| Compound | Case | Theory | Remark | Result |
|---|---|---|---|---|
| an O vacancy near the interface of amorphous Al2O3 on amorphous SiO2 | 5.2 Å into the amorphous Al2O3 from interface 1 | HISS | one site in one model; a metastable level in HSE06; includes a wider rearrangement of the stack; the carrier is trapped on other atoms nearby; the same calculation in HSE06 missed its lab check | transition level above valence band of amorphous Al2O3 (+1/0) 4.86 eV |
| V_P near the interface of Al2O3 with the In-terminated (001) face of InP | 4.9 Å into the InP from interface 2, the lower cation-terminated (001) face of InP against Al2O3, at a site bonded to 4 In | HSE06 | one site in one model; this method missed its lab check | transition level above valence band of amorphous Al2O3 (+1/-1) 2.31 eV; transition level below conduction band of amorphous Al2O3 (+1/-1) 3.12 eV |
| interstitial oxygen close to the interface between Al2O3 and GaN(0001) | 2.2 Å into the GaN from interface 1, the Ga face, (0001), of GaN against Al2O3, bonded to 4 Ga at charge +2, bonded to 3 Ga at charge -2 | HSE06 | one site in one model; includes a wider rearrangement of the stack; the defect moves or rebonds away from this site; its depth differs with its charge; this method missed its lab check | transition level above valence band of amorphous Al2O3 (+1/0) 2.28 eV; transition level below conduction band of amorphous Al2O3 (+1/0) 3.16 eV |
| an As vacancy near the interface of Al2O3 on As-terminated GaAs(001) | 3.6 Å into the GaAs from interface 1, the upper As-terminated (001) face of GaAs against Al2O3, at a site bonded to 4 Ga | HSE06 | one site in one model; one charge is only metastable; includes a wider rearrangement of the stack; the defect moves or rebonds away from this site; this method missed its lab check | transition level above valence band of amorphous Al2O3 (+2/+1) 3.45 eV; transition level below conduction band of amorphous Al2O3 (+2/+1) 1.99 eV |
| O_i near the interface between amorphous Al2O3 and β-Ga2O3(-201) | z = 3.1 Å into a-Al2O3 (z = 0 at interface 1), bonding neighbors: q = +2, 2 Al + 1 O, and q = -2, 3 Al | HSE06 | one site in one model; its depth differs with its charge; this method missed its lab check | transition level above valence band of amorphous Al2O3 (+1/0) 1.50 eV; transition level below conduction band of amorphous Al2O3 (+1/0) 3.94 eV |